| Formula | Symmetry | System | Functional | Remark | Work function [eV] |
|---|---|---|---|---|---|
| hexagonal ZrTa$_2$ | P6$_3$/mmc, no. 194 | (10$\bar{1}$0)-oriented surface, 4.8 Å film | HISS | - | 4.0 |
| Ti6Al2O | P-3m1 | (0001) surface, 13.9 Å film | r2SCAN | - | 4.5 |
| tetragonal Sr$_2$Cu$_6$As$_5$ | I4/mmm, no. 139 | (101)-oriented surface, 4.1 Å film | TASK | - | 3.3 |
| rhombohedral Pt$_2$NiAg | R$\bar{3}$m, no. 166 | (11$\bar{2}$0)-oriented surface, 6.8 Å film | HISS | doubtful: the run may have ended in a false, metastable or unconverged electronic or spin state | 4.4 |
| rhombohedral BaMgAuAg | R3m, no. 160 | (11$\bar{2}$0)-oriented surface, 4.7 Å film | r2SCAN | doubtful | 3.1 |
| trigonal IrRhCoCu | P3m1, no. 156 | (11$\bar{2}$0)-oriented surface, 4.0 Å film | PBEsol | - | 4.5 |
| delafossite CuGaO$_2$ | R$\bar{3}$m, no. 166 | (10$\bar{1}$0)-oriented surface, 4.3 Å film | r2SCAN | - | 5.5 |
| cubic RuCoCuAl | F$\bar{4}$3m, no. 216 | (110)-oriented surface, 8.2 Å film | HISS | doubtful | 4.2 |
| tetragonal YbRu$_2$Ge$_2$ | I4/mmm, no. 139 | (100)-oriented surface, 6.3 Å film | r2SCAN+SOC | - | 4.3 |
| Ti2VSn | - | (110) film, about 12 Å thick (on the ordered crystal's own axes), with Pb for the outermost Sn | PBEsol | - | 4.4 |
| tetragonal Co$_4$PdAl$_5$ | P4/mmm, no. 123 | (110)-oriented surface, 4.0 Å film | PBEsol | - | 4.8 |
| hexagonal La$_3$IrNi$_2$Zn$_3$ | P$\bar{6}$2m, no. 189 | (10$\bar{1}$0)-oriented surface, 18.5 Å film | r2SCAN | - | 2.6 |
| orthorhombic YPd$_6$Zn$_5$ | Cmmm, no. 65 | (010)-oriented surface, 12.3 Å film | HSE06 | - | 4.2 |
| hexagonal KTl | P6$_3$/mmc, no. 194 | (11$\bar{2}$0)-oriented surface, 10.7 Å film | r2SCAN+SOC | - | 2.5 |
| tetragonal Ba$_2$CuN$_2$ | I4/mmm, no. 139 | (100)-oriented surface, 4.0 Å film | HSE06 | - | 1.6 |
| tetragonal HfTi$_2$Zn$_3$ | P4/mmm, no. 123 | (101)-oriented surface, 12.0 Å film | LDA | - | 4.1 |
| D019 WIr$_3$ | P6$_3$/mmc, no. 194 | (10$\bar{1}$1)-oriented surface, 12.9 Å film | r2SCAN | - | 4.9 |
| hexagonal YbMgSn | P$\bar{6}$2m, no. 189 | (10$\bar{1}$0)-oriented surface, 6.5 Å film | r2SCAN | - | 3.3 |
| orthorhombic Ir$_2$Si | Pnma, no. 62 | (100)-oriented surface, 13.1 Å film | HSEsol | - | 5.0 |
| monoclinic La$_2$AlSi | P2$_1$/m, no. 11 | (100)-oriented surface, 17.5 Å film | LDA | - | 3.7 |
| tetragonal Ta$_5$Pd | P4/mmm, no. 123 | (101)-oriented surface, 12.4 Å film | TM | - | 3.7 |
| CoPt | - | (10$\bar{1}$0)-oriented film, about 9 Å thick | HSE06 | - | 5.2 |
| TaNi5 | Cmmm | (100) surface, 7.2 Å film | PBEsol | - | 4.7 |
| trigonal Pb$_2$SnS$_2$Te | P$\bar{3}$m1, no. 164 | (11$\bar{2}$0)-oriented surface, 6.4 Å film | PBEsol | - | 4.1 |